Crystal; Space group; Case; Method; Formation energy E_f [eV]
orthorhombic ordered In0.5Al0.5As; Amm2; point defect Al_As^0 (next to 1 Al, 1 As and 2 In), 48-atom simulation cell, with respect to the elemental phases; MACE-MPA-0 (machine-learned potential); -0.21
rhombohedral YAuO2; R-3m; point defect v_Au^0, 28-atom simulation cell, with respect to the elemental phases; r2SCAN+rVV10; 1.61